HISS predicts that an O vacancy with added N near the interface of amorphous Al2O3 on amorphous InGa3Zn2O8 (0.8 Å into the amorphous InGa3Zn2O8 from interface 2) (remark: one site in one model; shallow levels aren't counted; includes a wider rearrangement of the stack) has an equilibrium trap charge state with EF at Ev of a-InGa3Zn2O8 of 4 e and a stable charge q with the Fermi energy at the amorphous InGa3Zn2O8 conduction-band edge of -1 e. TASK gives V_O–2H complex near the interface of a-HfO2 on a-InGa3Zn2O8 (1.0 Å deep in a-HfO2, measured from interface 1) (remark: one site in one model; shallow levels aren't counted; the passivant doesn't stay bonded at the defect; includes a wider rearrangement of the stack) an equilibrium trap charge state with EF at Ev of a-InGa3Zn2O8 of 4 e and a stable charge q with the Fermi energy at the amorphous InGa3Zn2O8 conduction-band edge of 2 e.